DFT results

According to transition-state theory on rev-vdW-DF2//r2SCAN+rVV10, the reaction RuO4 → RuO4* (in which the surface's Si-N bond parts) at a full inhibitor layer of butylamine (bound by BuNH2 → C4H11N*; 1.7 per nm²) on a-Si3N4 with 4.3 NH2/nm² and 4.3 NH/nm² (in-plane cell area 1.16 nm², pressure of the gas 10 Pa) (remark: not checked against measurements; from a constrained structure, not a true saddle; its edge-sharing tetrahedra may be unusually reactive; one patch of a glass that a learned potential made; the adsorbed precursor is ionized, so this holds only at about one per cell; the final products' energy is unknown; the slab has a lower form; with estimated vibrations) has a log10 of the net rate per site in s⁻¹, ignoring competing reactions (150 °C) of -38.1, a log10 of the net rate per site in s⁻¹, ignoring competing reactions (250 °C) of -30.1 and a log10 of the net rate per site in s⁻¹, ignoring competing reactions (350 °C) of -25.1. According to transition-state theory on optB88-vdW//r2SCAN+rVV10, the reaction [C5H14NSi]* + Hf(NEtMe)4 → NEtMe* + [C5H14NSi]Hf(NEtMe)3* (Hf(NEtMe)4 = tetrakis(ethylmethylamido)hafnium) at a full inhibitor layer of (dimethylamino)trimethylsilane (bound by SiMe3(NMe2) → SiC5H14N* + ½ H2; 1.9 per nm²) on clean Ru(0001) (in-plane cell area 1.57 nm², pressure of the gas 10 Pa) (remark: not checked against measurements; from a constrained structure, not a true saddle; with estimated vibrations) has a log10 of the net rate per site in s⁻¹, ignoring competing reactions (150 °C) of -28.2, a log10 of the net rate per site in s⁻¹, ignoring competing reactions (250 °C) of -24.2 and a log10 of the net rate per site in s⁻¹, ignoring competing reactions (350 °C) of -21.4. At the transition-state theory on r2SCAN+rVV10 level, the reaction MoCl5 → MoCl4* + Cl* at a full inhibitor layer of CF3COOH (bound by CF3COOH → C2OF3* + O* + ½ H2; 3.9 per nm²), less one molecule per cell, on clean Mo(110) (in-plane cell area 1.54 nm², pressure of the gas 10 Pa) (remark: not checked against measurements; from a constrained structure, not a true saddle; the inhibitors move aside, over an unknown barrier; the product can fall back, so it assumes a further step that takes 1 s; with estimated vibrations) shows a log10 of the net rate per site in s⁻¹, ignoring competing reactions (250 °C) of -2.3, a log10 of the net rate per site in s⁻¹, ignoring competing reactions (400 °C) of -1.8 and a log10 of the net rate per site in s⁻¹, ignoring competing reactions (550 °C) of -1.6. At the transition-state theory on ωB97M-V//r2SCAN+rVV10 level, the reaction GeCl4 → GeCl3* + Cl* on dehydrated a-SiO2 (1.4 free OH nm⁻², strained and exposed Si) (in-plane cell area 1.45 nm², pressure of the gas 10 Pa) (remark: r2SCAN+rVV10 missed its lab check on sticking probabilities; one patch of a glass that a learned potential made; the product can fall back, so it assumes a further step that takes 1 s; the slab has a lower form; with estimated vibrations) shows a log10 of the net rate per site in s⁻¹, ignoring competing reactions (150 °C) of -1.7, a log10 of the net rate per site in s⁻¹, ignoring competing reactions (250 °C) of -3.8, a log10 of the net rate per site in s⁻¹, ignoring competing reactions (350 °C) of -5.2 and a log10 of the net rate per site in s⁻¹, ignoring competing reactions (450 °C) of -6.2.